Computed values

Compound & Symmetry & Case & Theory & Remark & Result \\
\hline
Cl1 O3 Rb1 U1 & P2_1/m & calculated at 300 K & r2SCAN & - & lattice thermal conductivity along the a axis within a single 100 nm grain 0.54 W/mK; lattice thermal conductivity κ_L of an individual 100 nm crystallite along the b axis 2.0 W/mK; single-grain lattice thermal conductivity κ_l (c axis, 100 nm grain) 0.33 W/mK \\
defect chalcopyrite ZnGa2Te4 & - & conduction electrons & HSE06 + spin-orbit coupling & - & absolute Seebeck coefficient S(T = 300 K) at doping level N = 1e+18 cm⁻³ -415 μV/K; absolute Seebeck coefficient S(T = 300 K) at doping level N = 1e+19 cm⁻³ -236 μV/K; absolute Seebeck coefficient S(T = 300 K) at doping level N = 1e+20 cm⁻³ -113 μV/K; absolute Seebeck coefficient S(T = 300 K) at doping level N = 1e+21 cm⁻³ -42 μV/K \\
Cl1 Cu1 H3 O3 Zn1 & P2_1/m & - & r2SCAN+rVV10 & - & rms displacement u_rms of Cu along [100] at T = 298 K 0.084 Å; r.m.s. amplitude of vibration of copper parallel to the b axis at 298 K 0.090 Å; 298 K rms displacement ⟨u_c²⟩^(1/2) of copper atoms 0.124 Å; rms displacement u_rms of Zn along [100] at T = 298 K 0.092 Å; r.m.s. amplitude of vibration of zinc parallel to the b axis at 298 K 0.084 Å; 298 K rms displacement ⟨u_c²⟩^(1/2) of zinc atoms 0.135 Å \\
Ba1 Ga2 H2 & P-3m1 & hole carriers & r2SCAN + spin-orbit coupling & The undoped crystal's own electrons and holes change the coefficient by 10 μV/K or more up to 10²⁰ per cm³ at 300 K, up to 10²⁰ at 600 K and up to 10²⁰ at 900 K, and the second set's often at heavier doping and lower temperature too. Those values, of which some even have their sign reversed, hang on the overlap, and on giving electrons and holes the same relaxation time. r2SCAN can close a real gap. HSE06 gives these bands no gap & absolute Seebeck coefficient S(T = 300 K) at doping level N = 1e+18 cm⁻³ -16 μV/K; absolute Seebeck coefficient S(T = 300 K) at doping level N = 1e+19 cm⁻³ -15 μV/K; absolute Seebeck coefficient S(T = 300 K) at doping level N = 1e+20 cm⁻³ -7 μV/K; absolute Seebeck coefficient S(T = 300 K) at doping level N = 1e+21 cm⁻³ 19 μV/K \\